{"compound": "CaPdN", "space_group": "P4/nmm", "method": "r2SCAN+rVV10", "majority-minus-minority spin polarisation of the current [%]": -97, "Fermi velocity (RMS average) [10⁵ m/s]": 1.93, "smallest unscreened plasma frequency for any polarisation direction [eV]": 2.18, "resistivity–mean free path product [10⁻¹⁶ Ω m²]": 22.4, "ρλ along the best axis [10⁻¹⁶ Ω m²]": 21.8, "ρλ along the worst axis [10⁻¹⁶ Ω m²]": 22.7}
{"compound": "AlMgPt", "space_group": "#129", "method": "r2SCAN", "E_f [eV atom⁻¹]": -0.84}
{"compound": "Th2BeAlSi2", "space_group": "Imm2", "method": "phonons alone in PBEsol, at 300 K", "300 K mean free path of conduction electrons [nm]": 9.5}
{"compound": "MgMn3S4", "space_group": "Pm-3m", "method": "r2SCAN", "crystal density [g/cm^3]": 3.80, "energy relative to competing phases [meV atom⁻¹]": 34, "cohesive energy [eV atom⁻¹]": 4.13}